Calculated properties

formula & symmetry & case & theory & result \\
\hline
germanium(IV) selenide & P2$_1$/c & - & DFT-HSE06 & calculated band gap energy E$_g$ of the free-standing monolayer 2.79 eV \\
Sn2Se3S & R-3m & - & DFT-HSE06 & calculated band gap energy E$_g$ of the free-standing monolayer 1.48 eV \\
ZrSnO$_3$ & R$\bar{3}$ & - & DFT-HSE06 & calculated band gap energy E$_g$ of the free-standing monolayer 4.16 eV \\
BiSbTe$_3$ & P2/m & - & DFT-HSE06 & calculated band gap energy E$_g$ of the free-standing monolayer 1.21 eV \\
NbAsO4 & P-1 & - & r2SCAN+rVV10 & calculated band gap energy E$_g$ of the free-standing monolayer 3.30 eV; calculated minimum vertical band gap of the free-standing layer 3.56 eV \\
Sn3TeSeS & P21/m & - & r2SCAN+rVV10 & calculated band gap energy E$_g$ of the free-standing monolayer 1.24 eV; calculated E$_g$ (monolayer, with SOC) 1.13 eV \\
Mg$_2$SeBr$_2$ & R$\bar{3}$m & - & DFT-HSE06 & calculated band gap energy E$_g$ of the free-standing monolayer 4.08 eV \\
C$_{16}$H$_{10}$CdN$_6$S$_2$ & P$\bar{1}$ & - & r2SCAN+rVV10 & calculated band gap energy E$_g$ of the free-standing monolayer 1.95 eV; calculated minimum vertical band gap of the free-standing layer 1.95 eV \\
Sn2TeI2 & R-3m & - & DFT-HSE06 & calculated band gap energy E$_g$ of the free-standing monolayer 1.51 eV \\
phosphorus(III) oxide & P2$_1$ & layer: kind 1 of 2 & r2SCAN+rVV10 & calculated band gap energy E$_g$ of the free-standing monolayer 4.40 eV; calculated minimum vertical band gap of the free-standing layer 4.51 eV \\
Ba$_2$SeBr$_2$ & R$\bar{3}$m & - & DFT-HSE06 & calculated band gap energy E$_g$ of the free-standing monolayer 4.16 eV \\
AgAuF4 & C2/c & - & DFT-HSE06 & calculated band gap energy E$_g$ of the free-standing monolayer 3.09 eV \\